According to SOGGA, the (311) surface of La2NiGa6 (Fm-3m) (10.6 Å film) has a density of states within about 0.2 eV of the Fermi level of 0.440 states/eV per atom.